First-principles data

| crystal | space group | method | E_form [eV atom⁻¹] |
|---|---|---|---|
| Ba2Pd3Ga | #63 | r2SCAN meta-GGA | -0.60 |